Calculated properties

We ran HSE06+BSE on cubic SrTiO3 (Pm-3m) (+1.5% shear strain between [001] and [110]) and found that its median energy of optical transitions is 5.874 eV.

When TiSeS4 (P2/m) (-2.4% isotropic strain within the (100) plane) is calculated with rev-vdW-DF2, the median energy of optical transitions is 2.069 eV, the total energy per atom referenced to zero strain is 12.42 meV atom⁻¹ and the ⟨σ_∥⟩ (tension positive) is -4.114 GPa.

When SbAs3Se2Te4 (Pm) is calculated with Hartree-Fock, the median energy of optical transitions is 6.447 eV.

When SiZrTi2O8 (P422) is calculated with DFT (r2SCAN), the median energy of optical transitions is 6.774 eV.

We ran DFT (LDA) on CsTlSe (P4/nmm) and found that its median energy of optical transitions is 3.598 eV.

When chalcopyrite magnesium silicon arsenide (I-42d) ([100], [001] shear strain component = +0.75%) is calculated with SCAN, the median energy of optical transitions is 4.532 eV, the total energy per atom referenced to zero strain is 0.196 meV atom⁻¹ and the τ is 0.359 GPa.

When RuO4 (C2/c) (-0.75% uniaxial strain along [100]) is calculated with r²SCAN+D3(BJ), the median energy of optical transitions is 4.681 eV, the total energy per atom referenced to zero strain is 0.154 meV atom⁻¹ and the uniaxial stress (tension positive) is -0.219 GPa.

When ordered Hf0.5Zr0.5S3 (Pm) is calculated with r²SCAN+D3(BJ), the median energy of optical transitions is 5.618 eV.